Task: estimate the PET-MAD-S 1.6 (machine-learned potential) result for Pb4SSe2Te (P4/mmm) (-1% isotropic strain within the (001) plane) (remark: without LO-TO splitting).
Answer: maximum zone-center phonon frequency (no LO-TO splitting) 180 cm^-1

Q: What does r²SCAN+rVV10 give for HfVTi2S8 (P3m1) (remark: without LO-TO splitting)?
A: The maximum zone-center phonon frequency (no LO-TO splitting) is 392 cm^-1.

Task: estimate the r²SCAN result for Li2BiSbSe4 (P2/m) (remark: without LO-TO splitting).
Answer: maximum zone-center phonon frequency (no LO-TO splitting) 234 cm^-1

Q: What does PBEsol give for CaIrSn (P4/nmm) (+1.5% isotropic strain within the (001) plane) (remark: without LO-TO splitting)?
A: The maximum zone-center phonon frequency (no LO-TO splitting) is 207 cm^-1.

Q: What does r²SCAN give for AgAcPb2Se4 (I4/mmm) (remark: without LO-TO splitting)?
A: The maximum zone-center phonon frequency (no LO-TO splitting) is 159 cm^-1.

Q: What does HSE06 give for Sn6S5Se (P-3m1) (remark: without LO-TO splitting)?
A: The maximum zone-center phonon frequency (no LO-TO splitting) is 231 cm^-1.

Task: estimate the PBEsol result for CsRbK2CuAs2 (R3m) (remark: without LO-TO splitting).
Answer: maximum zone-center phonon frequency (no LO-TO splitting) 323 cm^-1

Q: What does optB88-vdW give for ScZrN2 (P4/mmm) (remark: without LO-TO splitting)?
A: The maximum zone-center phonon frequency (no LO-TO splitting) is 495 cm^-1.

Task: estimate the PBEsol result for AgIn2NiBiSb (C2) (remark: without LO-TO splitting).
Answer: maximum zone-center phonon frequency (no LO-TO splitting) 162 cm^-1

Task: estimate the r²SCAN result for ZnO2 (Pa-3) (remark: without LO-TO splitting).
Answer: maximum zone-center phonon frequency (no LO-TO splitting) 882 cm^-1

Task: estimate the r²SCAN result for Hf2SiO (P63/mmc) (+1% isotropic strain within the (0001) plane) (remark: without LO-TO splitting).
Answer: maximum zone-center phonon frequency (no LO-TO splitting) 449 cm^-1

Q: What does PET-OMAD-S (machine-learned potential) give for antiperovskite Sr3PbO (-1% isotropic strain within the (110) plane) (remark: without LO-TO splitting)?
A: The maximum zone-center phonon frequency (no LO-TO splitting) is 258 cm^-1.